Computed values

Task: estimate the DFT (PBEsol) result for Al6P5As (P-4m2).
Answer: elastic stiffness coefficient c13 64.24 GPa, elastic stiffness coefficient c33 123.6 GPa, elastic stiffness coefficient c44 57.99 GPa, ν_VRH 0.275, Vickers hardness (empirical model) 6.748 GPa and polycrystalline longitudinal sound velocity 7.444 km s⁻¹

Q: What does r2SCAN meta-GGA give for trigonal MgCa2Se3 (P-3m1, No. 164)?
A: The elastic stiffness coefficient c13 is 33.91 GPa, the elastic stiffness coefficient c33 is 103.1 GPa, the elastic stiffness coefficient c44 is 39.80 GPa, the ν_VRH is 0.236, the polycrystalline longitudinal sound velocity is 5.174 km s⁻¹ and the polycrystalline transverse sound velocity is 3.040 km s⁻¹.

Task: estimate the BEEF-vdW result for rhombohedral Zn3HgS3Se (R3m, No. 160).
Answer: elastic stiffness coefficient c13 35.40 GPa, elastic stiffness coefficient c33 110.3 GPa, elastic stiffness coefficient c44 20.61 GPa, ν_VRH 0.316, polycrystalline longitudinal sound velocity 4.139 km s⁻¹ and polycrystalline transverse sound velocity 2.147 km s⁻¹

Task: estimate the rVV10 result for rhombohedral SnTlF3 (R-3, No. 148).
Answer: elastic stiffness coefficient c13 16.29 GPa, elastic stiffness coefficient c33 34.29 GPa, elastic stiffness coefficient c44 4.98 GPa, ν_VRH 0.427, polycrystalline longitudinal sound velocity 2.203 km s⁻¹ and polycrystalline transverse sound velocity 0.787 km s⁻¹

Task: estimate the DFT (PBEsol) result for rhombohedral AlPdSr2 (R3m, No. 160).
Answer: elastic stiffness coefficient c13 13.80 GPa, elastic stiffness coefficient c33 26.17 GPa, elastic stiffness coefficient c44 5.75 GPa, isotropically averaged Drude plasma energy 3.893 eV, ab-plane unscreened plasma frequency 4.098 eV and c-axis Drude plasma frequency 3.446 eV

Task: estimate the DFT (PBEsol) result for tetragonal GaCuMg2Se4 (I-42m, No. 121).
Answer: elastic stiffness coefficient c13 48.53 GPa, elastic stiffness coefficient c33 77.77 GPa, elastic stiffness coefficient c44 24.85 GPa, ν_VRH 0.345, polycrystalline longitudinal sound velocity 4.385 km s⁻¹ and polycrystalline transverse sound velocity 2.132 km s⁻¹

Task: estimate the DFT (PBEsol) result for tetragonal LuLaCa2 (P4mm, No. 99).
Answer: elastic stiffness coefficient c13 20.73 GPa, elastic stiffness coefficient c33 35.04 GPa, elastic stiffness coefficient c44 19.47 GPa, isotropically averaged Drude plasma energy 2.065 eV, ab-plane unscreened plasma frequency 2.044 eV and c-axis Drude plasma frequency 2.106 eV

Task: estimate the DFT (PBEsol) result for tetragonal PdRh2Ru (P4/mmm, No. 123).
Answer: elastic stiffness coefficient c13 193.1 GPa, elastic stiffness coefficient c33 416.1 GPa, elastic stiffness coefficient c44 161.7 GPa, isotropically averaged Drude plasma energy 7.372 eV, ab-plane unscreened plasma frequency 7.844 eV and c-axis Drude plasma frequency 6.324 eV

Q: What does HSE06 hybrid DFT give for GdAgGa2Al (I-4m2)?
A: The elastic stiffness coefficient c13 is 52.31 GPa, the elastic stiffness coefficient c33 is 174.9 GPa, the elastic stiffness coefficient c44 is 64.36 GPa, the largest local spin magnetic moment μ_spin is 7.168 Bohr magnetons, the ν_VRH is 0.228 and the polycrystalline longitudinal sound velocity is 4.662 km s⁻¹.

Task: estimate the LDA+U result for rhombohedral VCu3Se3Te (R3m, No. 160).
Answer: elastic stiffness coefficient c13 28.57 GPa, elastic stiffness coefficient c33 64.60 GPa, elastic stiffness coefficient c44 25.75 GPa, ν_VRH 0.268, polycrystalline longitudinal sound velocity 3.441 km s⁻¹ and polycrystalline transverse sound velocity 1.936 km s⁻¹

Task: estimate the DFT (PBEsol) result for hexagonal TiW4NbC6 (P-6m2, No. 187).
Answer: elastic stiffness coefficient c13 160.8 GPa, elastic stiffness coefficient c33 853.1 GPa, elastic stiffness coefficient c44 157.7 GPa, largest local spin magnetic moment μ_spin 0.304 Bohr magnetons, ν_VRH 0.260 and polycrystalline longitudinal sound velocity 7.003 km s⁻¹

Q: What does DFT (PBEsol) give for trigonal MgCd2STe2 (P3m1, No. 156)?
A: The elastic stiffness coefficient c13 is 30.58 GPa, the elastic stiffness coefficient c33 is 72.91 GPa, the elastic stiffness coefficient c44 is 10.75 GPa, the ν_VRH is 0.359, the polycrystalline longitudinal sound velocity is 3.557 km s⁻¹ and the polycrystalline transverse sound velocity is 1.667 km s⁻¹.

Task: estimate the DFT (PBEsol) result for ZnSnBr6 (R-3).
Answer: elastic stiffness coefficient c13 19.91 GPa, elastic stiffness coefficient c33 59.99 GPa, elastic stiffness coefficient c44 16.88 GPa, ν_VRH 0.263, polycrystalline longitudinal sound velocity 2.956 km s⁻¹ and polycrystalline transverse sound velocity 1.676 km s⁻¹

Q: What does DFT (PBEsol) give for hexagonal ScKPo2 (P63/mmc, No. 194)?
A: The elastic stiffness coefficient c13 is 17.38 GPa, the elastic stiffness coefficient c33 is 48.66 GPa, the elastic stiffness coefficient c44 is 17.13 GPa, the ν_VRH is 0.259, the polycrystalline longitudinal sound velocity is 2.873 km s⁻¹ and the polycrystalline transverse sound velocity is 1.638 km s⁻¹.

Q: What does SG4 give for trigonal Mg5BaP4 (P-3m1, No. 164)?
A: The elastic stiffness coefficient c13 is 33.56 GPa, the elastic stiffness coefficient c33 is 104.1 GPa, the elastic stiffness coefficient c44 is 39.43 GPa, the ν_VRH is 0.268, the polycrystalline longitudinal sound velocity is 5.959 km s⁻¹ and the polycrystalline transverse sound velocity is 3.354 km s⁻¹.

Q: What does DFT (PBEsol) give for Tl2MgGeS4 (I-42m)?
A: The elastic stiffness coefficient c13 is 18.48 GPa, the elastic stiffness coefficient c33 is 97.02 GPa, the elastic stiffness coefficient c44 is 8.35 GPa, the ν_VRH is 0.331, the polycrystalline longitudinal sound velocity is 3.020 km s⁻¹ and the polycrystalline transverse sound velocity is 1.518 km s⁻¹.